interstitial hydrogen in low-density amorphous InGaZnO$_{4}$ (5.24 g/cm³), q = -1, H–In = 1.77 Å, nearest O at 2.69 Å from H by DFT (r2SCAN) (remark: a learned potential made the glass; this method's wavenumbers just missed their lab check) => highest harmonic wavenumber of H 1582 cm-1, Bader charge of H -0.38 e